Calculated properties

crystal  space group  theory  bulk modulus [GPa]  measured
CdMgTe2  P3m1  PET-OMAD-S (machine-learned potential)  37  -
CsCl-type CuZr  -  PW91  127  CuZr (amorphous): bulk modulus = 121.5 GPa (ultrasonic velocity)